Computed values

1. substitutional tellurium impurity at the Σ5 (210)[001] symmetric tilt grain boundary in face-centered cubic copper, 1 Te atom per 0.14 nm² of GB, loaded normal to the GB at 0 K, lateral dimensions fixed, 30-site bicrystal, minimum width 3.6 Å, GB spacing 12 Å, strain relative to the clean bicrystal length, tension positive: r2SCAN meta-GGA (remark: a rearranged structure's, as it has already given way in part) normal stress at 24% elongation 8.1 GPa, normal stress at 24.75% elongation 8.2 GPa